Calculations on CoAg2Al2 (Imm2) with PET-OMat-S (machine-learned potential) yield a lowest zone-center optical phonon frequency (negative if imaginary) of 95.08 cm⁻¹.
Calculations on CuGa$_{2}$Te$_{4}$ (I$\bar{4}$2m) (input cell in Fmm2, No. 42) with hybrid DFT (HSE06) yield a lowest zone-center optical phonon frequency (negative if imaginary) of 60.57 cm⁻¹.
With MACE-MPA-0 (machine-learned potential), we obtain for InGa4Al2Sb7 (R3m) a lowest zone-center optical phonon frequency (negative if imaginary) of 24.51 cm⁻¹.
With HSE03, we obtain for PdAuGa$_{2}$ (P4/mmm) a lowest zone-center optical phonon frequency (negative if imaginary) of 42.73 cm⁻¹.
Calculations on ordered Hf$_{0.25}$Zr$_{0.75}$PtPd$_{2}$ (I4/mmm) with PET-OMat-S (machine-learned potential) yield a lowest zone-center optical phonon frequency (negative if imaginary) of 90.30 cm⁻¹.
Calculations on MnCo$_{2}$Pd (P3m1) with DFT (PBEsol) yield a lowest zone-center optical phonon frequency (negative if imaginary) of 73.84 cm⁻¹.
With DFT (r2SCAN), we obtain for Pd$_{6}$Au$_{5}$In (P2/m) a lowest zone-center optical phonon frequency (negative if imaginary) of 37.86 cm⁻¹.
Calculations on ScCd$_{2}$TaO$_{6}$ (P4/mmm) with MACE-MPA-0 (machine-learned potential) yield a lowest zone-center optical phonon frequency (negative if imaginary) of -151.9 cm⁻¹.
With r²SCAN+D3(BJ), we obtain for Rb$_{6}$H$_{4}$ClF (C2/m) a lowest zone-center optical phonon frequency (negative if imaginary) of 42.34 cm⁻¹, an ε$_{∞}$ (isotropic average) of 2.482 and a zero-frequency electronic refractive index (directional average) of 1.575.
With SevenNet-l3i5 (machine-learned potential), we obtain for Hf$_{3}$MoSe$_{6}$ (R$\bar{3}$) a lowest zone-center optical phonon frequency (negative if imaginary) of 61.53 cm⁻¹.
Calculations on Mg$_{4}$La$_{2}$PtAg (Amm2) with DFT (PBEsol) yield a lowest zone-center optical phonon frequency (negative if imaginary) of 61.34 cm⁻¹.
Calculations on ordered In$_{0.2}$Ga$_{0.8}$Sb (Cm) with MACE-MPA-0 (machine-learned potential) yield a lowest zone-center optical phonon frequency (negative if imaginary) of 46.06 cm⁻¹.